Simulation summary

| Compound | Space group | Method | min. optical phonon freq. [cm-1] | Highest zone-centre vibrational frequency including the LO shift [cm-1] | Total width of the hyperbolic bands [cm-1] | Frequency of the softest polar mode [cm-1] |
|---|---|---|---|---|---|---|
| LiTe$_2$Cl$_3$ | C2/m | r2SCAN+D4 | 26 | 380 | 250 | 26 |